[LAK on r2SCAN geometries] amorphous gallium-zinc oxide (1:5 Ga:Zn), O atom (neighbours Ga at 1.84 Å (which has 3 O), Zn at 1.98 Å (4 O), Zn at 2.01 Å (4 O), Zn at 2.26 Å (5 O); 2.86 Å from the defect) at an O vacancy (charge 0; the missing O was bonded to 2 Ga and 1 Zn; nearest metals Ga at 1.4 Å, Ga at 1.6 Å, Zn at 1.7 Å, Zn at 3.3 Å and Zn at 3.4 Å) (remark: such values missed their lab check; a learned potential made the glass): ¹⁷O C_Q = 3.26 MHz, electric field gradient asymmetry parameter = 0.20
[RPBE] interfacial Si dangling bond (O₂Si back-bonds) at the Si(111)/SiO2 interface, 1.4 Å into the amorphous SiO2 from interface 1, total charge 0, reaction: Si• + H2 → Si-H + H (remark: one path at one site in one model; the released atom ends up bonded, not free; an end point may not be fully relaxed; the same calculation in HSE06 missed its lab check): relative energy of the initial state (zero: separated neutral dangling bond and H2 gas molecule) = 0.27 eV, E(separated products) − E(separated reactants) = 0.95 eV
[CCSD(T)//PBE0-D3(BJ)] gas-phase reaction InMe2(OiPr) + HF → InMeF(OiPr) + CH4 (remark: not checked against measurements; the barrier from the reactants' complex may be much higher): ΔH^‡ at 298 K for one step, referenced to isolated reactants = 31.1 kJ/mol
[harmonic transition-state theory on rev-vdW-DF2] reaction Ti(N(CH3)2)4* → Ti(N(CH3)2)3* + N(CH3)2* on Si-terminated C54-TiSi2(111) precovered with 8.8 Si per nm², surface cell area 1.82 nm² (remark: this method missed its lab check on clean surfaces' barriers; the barrier may be far too high, as the path may not begin at the reactant's lowest pose; the search may have missed a lower arrangement of the layer; DFT didn't follow the whole path): 200 °C forward rate constant, log10(k/s⁻¹) = 5.2, 300 °C forward rate constant, log10(k/s⁻¹) = 6.7, 400 °C forward rate constant, log10(k/s⁻¹) = 7.7, log10 of the reactive sticking probability at 300 °C = -0.3
[HSE] Cr-doped monoclinic ZrO2 (P21/c) with Cr on 12.5% of cation sites and charge-compensating vacancies on 3.12% of O sites, fully relaxed, single Zr28Cr4O62 SQS (remark: not checked against measurements): one third of the trace of the optical dielectric tensor = 4.54
[ωB97M-V//r2SCAN+rVV10] amorphous AlOF, reaction Al* + 3 F* + 3 SiH4(g) → Al vacancy + AlH3(g) + 3 SiH3F(g) at a top Al atom (originally bonded to 4 F and 2 O), in a rebuilt form of the surface, 1.39 nm² cell (remark: r2SCAN+rVV10 missed its lab check on which materials etch; one site of one small amorphous model): overall reaction energy per atom removed = 7.14 eV
[r2SCAN+rVV10] HCl precursor or reactant on a dried a-SiO2 film surface with strained, exposed Si and 1.4 free OH/nm², associative (non-dissociative) adsorption at 0.69 nm⁻² (remark: one small patch, and a learned potential made the glass; the surface is metastable, as it has a lower form): net charge of the adsorbed species by Bader partitioning = -0.03 e, ΔE_vac on adsorption = 0.45 eV
[DLPNO-CCSD(T)/CBS//B3LYP-D4 plus ωB97M-V/SMD solvation] the aqueous cleavage of the Si-Si bond of SiH2(OH)-SiH2PH2 (a cluster model of phosphorus-doped silicon) by HF, 3 further explicit waters, etchant at 1 mol/L, associative path (remark: this method missed its lab check; the change with temperature is unreliable): lg(k/s⁻¹) per bond from Eyring theory at 80 °C and c(etchant) = 1 mol/L = -2.0